First-principles data

Compound & Symmetry & Theory & Result \\
\hline
TaVRu$_{2}$ & #139 & GGA-PBEsol & bulk modulus B$_{0}$ 263 GPa \\
MgTe (magnesium telluride) & #164 & an optimally tuned hybrid (PBE-based) & tuned short-range Hartree–Fock exchange fraction 35.9 %; spread Ω of the Wannier function used in the optimal tuning 4.48 Å² \\
MgNb$_{4}$Fe$_{5}$Sb$_{5}$ & #82 & r²SCAN & volume per atom 17.9 Å3/atom \\
Sr$_{3}$Fe$_{2}$B$_{4}$C$_{4}$AsP & #41 & r²SCAN & largest atom-resolved magnetic moment 2.68 μB; saturation magnetization 0.00 T; Fermi-level spin polarization magnitude 0.00 %; FM stabilisation energy against the most favourable competing order -277.5 meV per magnetic atom \\